CuNi4Ti in F-43m | DFT-r2SCAN | formation energy -0.23 eV per atom